| crystal | space group | functional | result |
|---|---|---|---|
| Ba2LuUO6 | No. 225 | PBE | magnetic moment 0.10 μB per atom |
| Hf3Se | No. 82 | r²SCAN | volume 20.0 A^3/atom |